{"compound": "GaN", "space_group": "P63mc", "system": "Zn on Ga's site at the threading mixed (a+c) dislocation, b = 1/3⟨11-23⟩, line direction [0001], slip plane (1-100), lowest-energy core found, one defect every 10.4 Å along the line", "method": "r2SCAN", "nearest-neighbour distance of Zn in the bulk, charge state -1 [angstrom]": 2.02, "Löwdin partial charge of Zn in the bulk for the -1 charge state [e]": 1.50}